{"compound": "a-InGaZnO₄ cooled at a rate of 3 × 10¹² K/s", "system": "O atom (neighbours Ga at 1.91 Å (which has 5 O), In at 2.09 Å (6 O), Zn at 2.09 Å (5 O), In at 2.29 Å (6 O)), defect-free, quenched sample 5, 1 eV broadening, energy scale calibrated to ZnO's measured peak", "method": "r2SCAN with half a core hole", "remark": "not checked against measurements; a learned potential made the glass", "peak cross-section of the O K-edge absorption (1st of 3 peaks) [Mb]": 1.04, "peak cross-section of the O K-edge absorption (2nd of 3 peaks) [Mb]": 1.06, "peak cross-section of the O K-edge absorption (3rd of 3 peaks) [Mb]": 0.95}